Computed values

Cs3Na3Sb2 [P3m1] by SCAN (remark: doubtful: it includes the strain energy of another functional's geometry) → formation energy per atom -0.46 eV atom⁻¹